{"formula": "ZrHfPbBaO₆", "sg": "Pmmm", "xc": "PBE", "formation energy [eV per atom]": -2.92}